| formula | symmetry | case | method | remark | result |
|---|---|---|---|---|---|
| Si in place of one Co atom 4.1 Å below the Al/Co-terminated CoAl(110) surface | - | - | rev-vdW-DF2 | this method missed its lab check on pure metals | substitution energy (Si taken from solid Si, Co returned to ferromagnetic solid Co) 2.20 eV |
| gas-phase dissociative ionization e⁻ + Et2O → CH3CH2OCH2 + CH3⁺ + 2 e⁻ | - | parent molecule: diethyl ether | PBE0-D3(BJ)//ωB97X-D3(BJ) | - | thermochemical threshold energy at 0 K 13.56 eV |
| ScAl | Pm-3m, no. 221 | aluminum on the scandium site | PBEsol + dilute-defect thermodynamics | not checked against measurements | effective formation energy at low temperature (stoichiometric crystal) 1.15 eV |
| Si0.5Ge0.5(100), with OH on each dimer's Si and H on its Ge, on alternate sides of the row, after replacing 2.4 OH per nm² by Cl | - | reaction OH(surface) + HCl(g) → Cl(surface) + H2O(g), 1.23 nm² cell | r2SCAN+rVV10 | this method missed its lab check on metals; one random arrangement of the alloy | mean reaction energy (from zero up to this coverage) -0.23 eV; mean reaction energy (from 1.6 per nm² up to this coverage) -0.21 eV |